With DFT-r2SCAN, we obtain for a neutral gallium vacancy defect (6-fold site) in Ga$_4$PtY (space group P2$_1$/m) (24-atom host supercell) a near-Fermi-level density of states (DOS, window half-width ≈ 0.4 eV) of 0.289 states/eV per atom.